At the PBEsol level, Zr$_2$Ti$_2$CN$_3$ (space group R3m, #160) shows a density of states within about 0.4 eV of the Fermi energy of 0.336 states/eV per atom.